When ruthenium incorporated on the iron sublattice (RuFe) (next to 8 Fe) in Fe6Si [R-3m] (on 1 of 24 sublattice sites) is calculated with r2SCAN+rVV10 (remark: doubtful: it includes the strain energy of another functional's geometry), the substitution energy is 0.41 eV. We ran r2SCAN+SOC on a (100)-oriented HfCuGe2 surface [P4/nmm] (film 9.4 angstroms in thickness) (remark: doubtful: it includes the strain energy of another functional's geometry) and found that its surface energy is 1.81 J/m². We ran HSEsol on Nb4Au [C2/m] and found that its density of states within about 0.2 eV of the Fermi level is 0.723 states/eV per atom. When a neutral vacant oxygen site (VO) in LaZnSbO [R-3m] (32-atom supercell) is calculated with HSE06 hybrid DFT, the computed widest gap near the Fermi level is 0.525 eV and the computed gap between filled and empty levels is 0.525 eV. We ran HSE06 hybrid DFT on a neutral vacant oxygen site (VO) in K3ReC4N4O2 [P-1] (28-atom supercell) and found that its computed widest gap near the Fermi level is 1.744 eV, its computed gap between filled and empty levels is 1.744 eV and its net spin moment of the cell is 2 μB. We ran DFT (PBEsol) on TiNb2Ru6Al3 [C2/m] and found that its density of states within about 0.4 eV of the Fermi level is 0.475 states/eV per atom. When FeCoPt3Ni4 [Cm] is calculated with EAM (force field), the shear modulus (Hill average) is 55.41 GPa, the Young's modulus (Hill average) is 152.1 GPa, the highest zone-centre vibration of the computed cell is 262.5 cm⁻¹, the energy of mixing from Co2Pt3Ni4 and Fe2Pt3Ni4 in the C2/m structure is -1.555 meV/atom, the Poisson's ratio (Hill average) is 0.372 and the longitudinal speed of sound in a polycrystal is 4.343 km/s. When a (110)-oriented Fe2Ir5Ni2 surface [C2/m] (film 10.6 angstroms in thickness) is calculated with DFT-LDA (remark: not the ground state; doubtful: it includes the strain energy of another functional's geometry), the surface energy is 3.29 J/m². We ran DFT-LDA on a (10-11)-oriented hexagonal diamond silicon surface (H-passivated thin film, t = 10.3 Å) (remark: doubtful: it includes the strain energy of another functional's geometry) and found that its surface energy relative to the bulk and H2 molecules is 0.219 J/m². We ran LAK on TeO2 (tellurium dioxide) [Pmc2_1] and found that its onset of strong absorption (10 per μm) is 4.353 eV, its reflectance at 589 nm is 13.90 %, its refractive index at 589 nm is 2.189, its extinction coefficient at 589 nm is 0.000, its refractive index at 193 nm is 2.181 and its extinction coefficient at 193 nm is 1.528. Experiment gives TeO2 (paratellurite, P41212) a refractive index of 2.41 (single crystal). When a neutral Ag vacancy in LaAgSeTe [R-3m] (32-atom cell) is calculated with HSE06 hybrid DFT, the computed widest gap near the Fermi level is 2.213 eV and the computed gap between filled and empty levels is 0.000 eV. When a (010)-oriented Co2PtNi3 surface [Amm2] (film 7.7 angstroms in thickness) is calculated with HSE06 hybrid DFT, the computed band gap is 0.00 eV. We ran r2SCAN+SOC on a neutral vacant yttrium site (VY) (12-fold site) in Y2Pd5Si2 [P4/mmm] (36-atom supercell) and found that its density of states within about 0.4 eV of the Fermi level is 0.431 states/eV per atom. When a (11-20)-oriented In3GaP2Sb2 surface [R3m] (film 6.5 angstroms in thickness) is calculated with DFT-LDA, the ionization potential is 5.13 eV. We ran PBEsol+D3(BJ) on Zn3CdSSe2Te [Pm] and found that its mean electron mass is 0.09 electron masses. When CaIrO3 (calcium iridate) [P6_322] is calculated with HSE06 hybrid DFT, the density of states within about 0.4 eV of the Fermi level is 0.352 states/eV per atom. We ran HSE03 on the (001) surface of VMo4 [C2/m] (8.0 Å film) and found that its work function is 3.98 eV. We ran DFT-LDA on W2Mo4RuIr [Pmmm] and found that its density of states within about 0.4 eV of the Fermi level is 1.030 states/eV per atom. When the (110) surface of SrY3In2 [Pmc21] (4.7 Å film) is calculated with r2SCAN meta-GGA, the work function is 3.21 eV. When SrY2Ni4Ga2 [C2/m] is calculated with r2SCAN meta-GGA, the volume is 18.5 Å³ per atom. When the (11-20) surface of Ba4PdCuZn2 [P-6m2] (11.2 Å film) is calculated with HSE06 hybrid DFT, the density of states within about 0.2 eV of the Fermi level is 0.701 states/eV per atom. When neutral antisite tin on the lanthanum sublattice (SnLa) (next to 2 La, 2 Pd and 5 Sn) in La4PdSn3 [Pmm2] (32-atom supercell) is calculated with r2SCAN meta-GGA, the mean outward shift of the defect site's first shell of neighbours is -0.023 Å and the largest shift of a host atom is 0.147 Å. We ran DFT (PBEsol) on LiZn2GaSe4 [I-42m] and found that its hole mass (harmonic mean over directions) is 0.340 m_e, its shear modulus (Hill average) is 22.45 GPa, its Young's modulus (Hill average) is 58.89 GPa, its elastic constant C11 is 70.47 GPa, its elastic constant C12 is 40.67 GPa and its elastic constant C13 is 43.58 GPa. When a (0001)-oriented Rh3Pt surface [P6_3/mmc] (film 8.8 angstroms in thickness) is calculated with DFT-LDA (remark: doubtful: it includes the strain energy of another functional's geometry), the surface energy is 2.38 J/m². We ran DFT (PBEsol) on MgTl2SiTe4 [I-42m] and found that its elastic constant C13 is 17.68 GPa, its elastic constant C33 is 59.39 GPa, its elastic constant C44 is 13.25 GPa, its Poisson's ratio (Hill average) is 0.295, its longitudinal speed of sound in a polycrystal is 2.545 km/s and its transverse speed of sound in a polycrystal is 1.371 km/s. We ran SOGGA on a (101)-oriented HfTi2Al4 surface [I4/mmm] (film 12.4 angstroms in thickness) and found that its work function is 4.43 eV. We ran HSE06 hybrid DFT on neutral antisite tungsten on the tellurium sublattice (WTe) (site 1 of 3) in NbW3S5Te3 [P3m1] (36-atom supercell) and found that its density of states within about 0.4 eV of the Fermi level is 0.314 states/eV per atom. We ran DFT (PBEsol) on a (110) film of Cs2NaScH6 (~9 Å thick, outermost H replaced by F) and found that its computed smallest direct gap is 2.704 eV. We ran r2SCAN meta-GGA on a (110)-oriented Ca2Ag surface [Pnma] (film 3.5 angstroms in thickness) (remark: doubtful) and found that its density of states within about 0.2 eV of the Fermi level is 0.762 states/eV per atom. When silver on a lattice site (AgTi) (14-fold site) in ω-titanium (on 1 of 36 sublattice sites) is calculated with HSE06 hybrid DFT (remark: doubtful: it includes the strain energy of another functional's geometry), the substitution energy is 1.25 eV. When CdZn5Se4Te2 [P31m] is calculated with Stillinger-Weber (force field), the shear modulus (Hill average) is 32.30 GPa, the Young's modulus (Hill average) is 83.98 GPa, the elastic constant C11 is 117.5 GPa, the elastic constant C12 is 51.79 GPa, the elastic constant C13 is 43.59 GPa and the elastic constant C33 is 117.3 GPa. We ran HSE12s on a (001)-oriented K2Ag2GeS4 surface [Fddd] (film 10.4 angstroms in thickness) and found that its computed smallest direct gap is 3.328 eV.